{"compound": "chalcopyrite In0.5Al0.5As", "method": "r²SCAN+rVV10", "formation enthalpy [eV/atom]": -0.5}
{"compound": "Cu6PdO8", "space_group": "No. 71", "method": "DFT (r2SCAN)", "bulk modulus [GPa]": 132}
{"compound": "YAl3C3", "space_group": "No. 62", "method": "r²SCAN+rVV10", "ρ [g/cm^3]": 3.92, "ΔE vs. competing phases [meV/atom]": -84, "cohesive energy (E_coh) [eV/atom]": 5.98}
{"compound": "In5Te", "space_group": "Cm", "system": "(31-3) surface", "method": "DFT (r2SCAN)", "γ_surf [J/m2]": 0.3}
{"compound": "Ni4ZnGa3Pb", "space_group": "No. 129", "system": "(001) facet, slab: large", "method": "RPBE", "remark": "relaxed again to a volume 9% larger than its try's", "DFT-RPBE adsorption energy E_ads of H [eV]": 0.37}
{"compound": "Er2CoSbI2", "space_group": "No. 156", "method": "hybrid DFT (HSE06)", "remark": "4f levels left out", "calculated lowest direct bandgap [eV]": 1.49, "calculated band gap with SOC [eV]": 1.07}
{"compound": "GdCu8Mg3SbSi4Te3Se12", "space_group": "No. 6", "method": "DFT (r2SCAN)", "remark": "the magnetic order is undecided", "total magnetic moment per atom [μ_B/atom]": 0.2}
{"compound": "Ga2GeTe", "space_group": "I-42d", "system": "(112) surface", "method": "r²SCAN+rVV10", "remark": "may be polar", "γ_surf [J/m2]": 0.9}
{"compound": "CaLa2Al3O9", "space_group": "No. 165", "method": "DFT (r2SCAN)", "remark": "the magnetic order is undecided", "maximum on-site magnetic moment [Bohr magnetons]": 0.12, "volume magnetization μ0M [T]": 0.07, "spin polarization ratio at the Fermi energy (absolute value) [%]": 64, "min(E_non-FM) − EFM [meV per magnetic atom]": 1}
{"compound": "Sc2Hf2O7", "space_group": "C2221", "method": "hybrid DFT (HSE06)", "formation enthalpy [eV/atom]": -3.5}
{"compound": "TaSe", "space_group": "R-3m", "method": "r²SCAN+rVV10", "bulk modulus [GPa]": 59}
{"compound": "Ba5Mg19Ge12", "space_group": "P-62m", "method": "DFT (r2SCAN)", "calculated bandgap energy [eV]": 0.0}
{"compound": "YNiZn11", "space_group": "No. 12", "system": "(110) facet", "method": "RPBE", "remark": "on the YZn4 side of (110), next to Y and Zn", "RPBE energy barrier for N2 dissociation from the molecularly adsorbed state [eV]": 2.33, "dissociative adsorption barrier of gas-phase N2 (RPBE) [eV]": 2.03, "DFT-RPBE energy of side-by-side N2 dissociation products [eV]": 0.93, "RPBE transition-state energy for N2 dissociation [eV]": 2.03}
{"compound": "Sc4SeS4", "space_group": "C2/m", "method": "RPBE", "DFT-RPBE adsorption energy E_ads of N [eV]": 0.52}
{"compound": "Ba3In2O5Cl2", "space_group": "No. 139", "method": "r²SCAN+rVV10", "shear modulus [GPa]": 38, "Young's modulus of elasticity [GPa]": 98}
{"compound": "RbK2In3O6", "space_group": "No. 164", "system": "(10-14) facet", "method": "the study of adsorption in HSE06 (starting from r²SCAN's structures)", "energy of adsorption of CO from the Heyd–Scuseria–Ernzerhof (HSE06) functional [eV]": -0.84}
{"compound": "Fe2Cr3O12", "space_group": "C2/c", "system": "(001) surface", "method": "r²SCAN+U+rVV10", "γ_surf [J/m2]": 0.3}
{"compound": "CaSn2Te3", "space_group": "No. 164", "system": "temperature: 300, doping: 20", "method": "r²SCAN's bands with HSE06's correction to the gap (without spin-orbit coupling)", "calculated E_CBM − E_VBM of the bands used (negative for an overlap) [eV]": 0.96}
{"compound": "Be9Sc2N8", "space_group": "No. 194", "method": "DFT (r2SCAN)", "shear modulus [GPa]": 179, "Young's modulus of elasticity [GPa]": 420}
{"compound": "CuAlI4", "space_group": "No. 23", "system": "H_i", "method": "the study of a defect (r²SCAN+rVV10, against HSE06's band edges)", "formation energy of the defect with the Fermi level at mid-gap, under growth conditions that favour it [eV]": 1.91}
{"compound": "GeSb2Br2", "space_group": "No. 164", "method": "r²SCAN+rVV10", "shear modulus [GPa]": 12, "Young's modulus of elasticity [GPa]": 30}
{"compound": "bismuthyl nitrate", "space_group": "No. 67", "method": "optB86b-vdW", "ρ [g/cm^3]": 5.75, "ΔE vs. competing phases [meV/atom]": 112, "expt.": "BiO(NO3) (phase not stated): density 4.93 g/cm³ (298 K)"}
{"compound": "NaSn2O3(OH)3", "space_group": "No. 8", "method": "hybrid DFT (HSE06)", "calculated bandgap energy [eV]": 4.5}
{"compound": "Mg3Si4O10(OH)2", "space_group": "P-1", "method": "hybrid DFT (HSE06)", "calculated lowest direct bandgap [eV]": 7.27}